Simulation summary

Within PBEsol, Si3GeSn2 (space group I-4m2) is found to have an elastic constant C33 of 109.5 GPa, an elastic constant C44 of 52.19 GPa, a Voigt-Reuss-Hill Poisson ratio ν_VRH of 0.239, an empirical Vickers hardness estimate of 6.423 GPa, a v_L (polycrystal) of 5.331 km s⁻¹ and a S-wave velocity of the polycrystalline material of 3.123 km s⁻¹.